Simulation summary

At the PBE0-D3(BJ)//ωB97X-D3(BJ) level, BBr3 → BBr2 + Br (gas phase) (remark: not checked against measurements) shows a bond dissociation energy at 0 K of 4.19 eV.
At the PBE0-D3(BJ)//ωB97X-D3(BJ) level, the gas-phase dissociation ZnEt2(NH3) → ZnEt(NH3) + C2H5 (remark: not checked against measurements) shows a bond dissociation energy at 0 K of 2.74 eV.